DFT results

LaCoBeSi2 in I-4m2, No. 119 / r2SCAN / calculated electronic band gap: 0.0 eV
ZrTi2N in Imma, No. 74 / r2SCAN / calculated electronic band gap: 0.0 eV
CaSiF6 in R-3, No. 148 / HSE06 / calculated electronic band gap: 10.2 eV
RbAu3Te2 in P-3m1, No. 164 / HSE06 / calculated electronic band gap: 1.9 eV